rhombohedral AlGaIn₂O₆ (R3, No. 146)
functional: MACE-MPA-0 (machine-learned potential)
B0: 180 GPa

trigonal Ga₆PAs₅ (P3m1, No. 156)
functional: HSE
computed lowest direct band-gap energy E_dir: 1.580 eV